DFT results

Co<sub>5</sub>Ga<sub>3</sub> in Cmmm, orthorhombic by DFT-r2SCAN → absorption of a small sphere in water (400 to 700 nm) 21 μm²/μm³, absorption of a small sphere in water (700 to 1350 nm) 5.2 μm²/μm³
Ba<sub>2</sub>SiSe<sub>2</sub>S<sub>2</sub> in P2<sub>1</sub>/m, monoclinic by r²SCAN+rVV10 → band centre from the valence band top (filled shells, S 3p) -1.91 eV
BaCd in Pm-3m, cubic by DFT-r2SCAN → states at the Fermi level per eV per atom of its element (Ba 5d) 0.89, states at the Fermi level per eV per atom of its element (Cd 4d) 0.006
ZrNb<sub>6</sub>Sn<sub>6</sub> in P6/mmm, hexagonal by DFT-r2SCAN → absorption of a small sphere in water (400 to 700 nm) 13 μm²/μm³, absorption of a small sphere in water (700 to 1350 nm) 4.5 μm²/μm³
La<sub>8</sub>As<sub>4</sub>Se<sub>3</sub> in C2/m, monoclinic by r²SCAN+rVV10 → electrons per atom (filled shells, La 5d) 2.0, electrons per atom (filled shells, La 4f) 0.2, band centre from the Fermi level (filled shells, La 4f) -2.24 eV, electrons per atom (filled shells, As 4s) 1.5, band centre from the Fermi level (filled shells, As 4s) -10.48 eV, electrons per atom (filled shells, As 4p) 3.7
C<sub>3</sub>H<sub>6</sub>N<sub>8</sub>O<sub>3</sub> in P2<sub>1</sub>/c, monoclinic by r²SCAN+rVV10 shifted to the HSE06 gap → refractive index at long wavelengths 1.80, electronic permittivity 3.24, refractive index at 589 nm 1.85, birefringence at long wavelengths 0.452, birefringence at 589 nm 0.521, Abbe number 20
BaCu<sub>4</sub>P<sub>10</sub> in R3m, rhombohedral by DFT-r2SCAN → distance to the next valence band 0.10 eV
PtCuZn<sub>2</sub> in I4/mmm, tetragonal by DFT-r2SCAN → states at the Fermi level 0.29 per eV per atom
Na<sub>2</sub>MgSn<sub>2</sub>S<sub>6</sub> in C2/m, monoclinic by DFT-r2SCAN → distance to the next valence band 0.05 eV
KThCu<sub>2</sub>P<sub>2</sub> in P-3m1, trigonal by DFT-r2SCAN → unscreened plasma energy of free electrons 2.51 eV, least unscreened plasma energy over polarisations 0.69 eV, lowest plasmon 0.71 eV, interband onset 0.79 eV, width of clear window above plasmon 0.09 eV, sunlight absorbed by an opaque piece 63 %
Cs<sub>3</sub>BaCd<sub>2</sub>Cl<sub>9</sub> in P-3m1, trigonal by r²SCAN+rVV10 → mean Bader basin volume (Cs) 40.4 Å³, mean Bader basin volume (Ba) 25.8 Å³, mean Bader basin volume (Cd) 15.4 Å³, mean Bader basin volume (Cl) 33.6 Å³
C12H24CdN10O10 in P-1 by r²SCAN+rVV10 → hole mass (at 11° from b) 10 m_e, hole mass (at 11° from the normal to the bc plane) 13 m_e
BaSrSiSe<sub>4</sub> in P2<sub>1</sub>/m, monoclinic by r²SCAN+rVV10 → elastic constant (C46) -3.1 GPa
Ti<sub>2</sub>FeCo in P4/mmm, tetragonal by DFT-r2SCAN → formation energy -0.32 eV/atom
K<sub>4</sub>(O<sub>2</sub>)<sub>6</sub>Cl in Im-3, cubic by DFT-HSE06 → sizes of the largest moments within atomic spheres (O) 0.46 μB
SrPd in Cmcm, orthorhombic by DFT-r2SCAN → bulk modulus 43 GPa